1. orthorhombic AsBa2BiLi2 in Ama2: r2SCAN meta-GGA (remark: doubtful: the cell isn't fully relaxed) harmonic average of the effective mass of holes over crystal directions 0.265 m_e, total energy with respect to the P-6m2-ordered phase -2.035 meV atom⁻¹
2. CeFe2Ga3 in P6/mmm: DFT (PBEsol) (remark: doubtful) density of electronic states g(E) within roughly 0.4 eV on either side of the Fermi level 1.524 states/eV per atom, largest local spin magnetic moment μ_spin 1.800 Bohr magnetons
3. AsAl3N2P2 in P3m1: HSE06 hybrid DFT calculated bandgap 0.00 eV
4. tetragonal GdNiPb2 in P4/nmm, on the lattice of GdNiSb2: EV93 net spin moment 1.78 Bohr magnetons per atom
5. cubic Au2GdPb in Fm-3m: HSE06 hybrid DFT second-order elastic constant C44 41.01 GPa, largest local spin magnetic moment μ_spin 7.135 Bohr magnetons, isotropic Poisson ratio (VRH) 0.400
6. trigonal Au2CaLaPb2 in P-3m1: HSE06 hybrid DFT volume per atom 26.3 Å³/atom
7. monoclinic AlBNP in C2/m, at 15 GPa: DFT-LDA me* 0.34 m_e
8. LaPtGe2Si in I4mm: HISS volume per atom 19.2 Å³/atom
9. monoclinic CaGa4O7 in C2/c: DFT (PBEsol) me* 0.35 m_e
10. orthorhombic Cu2SnTe3 in Cmc2_1, +2% biaxial strain in the (001) plane, other dimensions held: r2SCAN meta-GGA density of electronic states g(E) within roughly 0.4 eV on either side of the Fermi level 0.281 states/eV per atom, ΔE vs. the undeformed cell 7.864 meV atom⁻¹, average in-plane stress (tensile positive) 2.204 GPa
11. orthorhombic Ir5W in Amm2, +2.4% biaxial strain in the (100) plane: DFT-LDA density of electronic states g(E) within roughly 0.2 eV on either side of the Fermi level 0.820 states/eV per atom
12. LiCa2AgP2 in P-6m2: DFT (PBEsol) Debye temperature from elastic wave velocities 409.8 K